First-principles data

Task: estimate the r2SCAN+rVV10 on rev-vdW-DF2 geometries result for an ordered monolayer of the carboxylic acid C7H6O2 (R-COOH → RCOO* + ½ H2, R = phenyl) on clean Cu(100) (3.94 molecules/nm², 2 per cell) (remark: this kind of calculation missed its lab check; such changes were mostly too negative).
Answer: ΔWF upon coating -1.15 eV

Q: What does BEEF-vdW on rev-vdW-DF2 geometries give for an ordered monolayer of the thiol C2H6S (R-SH → RS* + H*, R = ethyl, H* on a surface anion) on bare α-Al2O3(0001) (3.41 molecules per nm², 2 per cell) (remark: this kind of calculation missed its lab check; such changes were mostly too negative)?
A: The vacuum level shift ΔE_vac on coating, excluding band bending is 1.21 eV.